Task: estimate the r2SCAN result for Ag2GaAlS4 (I-4) (remark: signs depend on the cell's orientation).
Answer: SHG tensor component d14 8.79 pm/V and SHG tensor component d31 -4.61 pm/V